Crystal & Space group & System & Method & Remark & Result \\
\hline
Sc6Ru3Pd2 & Immm & - & PBEsol & - & elastic Debye temperature 333.6 K \\
Hf₃In₂ & R3̄m & - & r2SCAN & - & density 11.77 g/cm³; mean distance to the nearest neighbour 2.962 Å; lattice constant a 4.944 Å; lattice constant c 15.30 Å; mean distance from the Hf site to its first shell of neighbours 3.198 Å \\
Ti₂ZnGa & P4/mmm & +1.2% biaxial strain in the (001) plane & TM & - & density of states within about 0.2 eV of the Fermi level 0.874 states/eV per atom; mean Fermi velocity 2.419 10⁵ m/s; energy relative to the unstrained cell 0.798 meV/atom; mean in-plane stress, positive in tension 0.905 GPa \\
Fe₉Ge & C2/m & - & PBEsol & - & shortest distance from Fe to its first shell of neighbours 2.406 Å; longest distance from Fe to its first shell of neighbours 2.904 Å \\
Zr₂SiGeO₈ & I4̄m2 & - & r2SCAN & - & calculated band gap 5.22 eV \\
Co₃Cu & P6₃/mmc & - & SCAN+rVV10 & - & volume 10.7 Å³/atom \\
Ni₂Se & Cmcm & +2% uniaxial strain along [001] & HSE06 & - & calculated band gap 0.00 eV \\
Cd3CaO4 & Cmmm & - & r2SCAN & - & bulk modulus 139 GPa \\
Sc₄BiS₃ & I4/mmm & -1% uniaxial strain along [110] & PBEsol & - & density of states within about 0.2 eV of the Fermi level 0.466 states/eV per atom; energy relative to the unstrained cell 0.604 meV/atom; uniaxial stress, positive in tension -0.949 GPa \\
Pb₄Sn₂Se₅Te & P3m1 & +2.4% shear strain between [1-100] and [11-20] & LDA & - & energy relative to the unstrained cell 1.796 meV/atom; shear stress 0.837 GPa \\
Cr5Ir & P4/mmm & -2% biaxial strain in the (100) plane & PBEsol & - & volume 11.4 Å³/atom \\
Y₃In₃Si & Imm2 & on the lattice of La3In3Si & mBEEF & doubtful: the average over energy may be far from the value at the Fermi level itself, and can even change the other way & density of states within about 0.2 eV of the Fermi level 0.717 states/eV per atom \\